hybrid DFT (HSE06) gives neutral V_F (next to 2 Ca, 8 F, 1 La and 1 Na) in NaCaLaF₆ in #143 (27 atoms per supercell, pure elements as reference) a formation energy of 6.7 eV.
hybrid DFT (HSE06) predicts that a neutral Rh-on-In antisite in IrRhIn2 in P4/mmm (32-atom cell, from the pure elements) (remark: doubtful: it includes the strain energy of another functional's geometry) has a formation energy of 1.5 eV.
DFT (PBEsol) predicts that neutral Oᵢ in Ti₆Ga₂O in #225 (36 atoms per supercell, pure elements as reference) has a formation energy of -3.1 eV.
r²SCAN+D4 gives neutral Alᵢ in In₂Al₄P₅Sb in #156 (36 atoms per supercell, pure elements as reference) (remark: doubtful: it includes the strain energy of another functional's geometry) a formation energy of 3.2 eV.